Simulation summary

Task: estimate the r²SCAN result for the Cd-La-Li-Zn compound Cd8La2LiZn (Pmm2, #25).
Answer: mean Li–neighbor distance (9 nearest neighbors) 2.850 Å